Calculated properties

Q: What does PBEsol give for KTbS₂(11-20) [R-3m, rhombohedral] (film 8.0 angstroms in thickness) (remark: doubtful: the run may have ended in a false, metastable or unconverged electronic or spin state)?
A: The surface energy is 0.7 J/m².

Task: estimate the PBEsol result for a neutral vacancy on the Ag sublattice in AgGeTaO₅ [C2/c, monoclinic] (periodic cell with 32 atoms).
Answer: net spin moment of the cell 1 μB and largest spin moment on one atom 0.189 μB